{"formula": "VNi6Sn", "sg": "P4/mmm", "xc": "DFT (PBEsol)", "bulk modulus [GPa]": 211}